First-principles data

We ran rev-vdW-DF2 on an ordered monolayer of the thiol C11H24S (R-SH → RS* + ½ H2, R = undecyl) on clean Ir(111) (4.49 molecules/nm², 2 per cell) (remark: this kind of calculation missed its lab check; such changes were mostly too negative) and found that its work-function modification Δϕ due to the coating is -2.09 eV.
We ran r²SCAN+rVV10 on rev-vdW-DF2 geometries on an ordered monolayer of the amine C18H39N (R-NH2 → RNH2*, R = octadecyl) on bare Al(111) (3.63 molecules per nm², 1 per cell) (remark: this kind of calculation missed its lab check; such changes were mostly too negative; a thicker slab binds a little more weakly) and found that its work-function modification Δϕ due to the coating is -2.50 eV.
We ran rev-vdW-DF2 on an ordered monolayer of the amine C8H19N (R-NH2 → RNH2*, R = octyl) on clean Rh(111) (4.02 molecules/nm², 1 per cell) (remark: this kind of calculation missed its lab check; such changes were mostly too negative) and found that its work-function modification Δϕ due to the coating is -2.88 eV.
When an ordered monolayer of the phosphonic acid C11H26NO3P (R-PO(OH)2 → RPO3H* + ½ H2, R = 11-aminoundecyl) on clean Au(111) (3.43 molecules/nm², 1 per cell) is calculated with optB88-vdW on rev-vdW-DF2 geometries (remark: this kind of calculation missed its lab check; such changes were mostly too negative; noisy by about 0.05 eV; without the herringbone reconstruction), the work-function modification Δϕ due to the coating is -1.15 eV.
We ran BEEF-vdW on rev-vdW-DF2 geometries on an ordered monolayer of the thiol C11H22S (R-SH → RS* + ½ H2, R = undec-10-enyl) on clean Ta(110) (5.21 molecules/nm², 2 per cell) (remark: this kind of calculation missed its lab check; such changes were mostly too negative) and found that its work-function modification Δϕ due to the coating is -2.14 eV.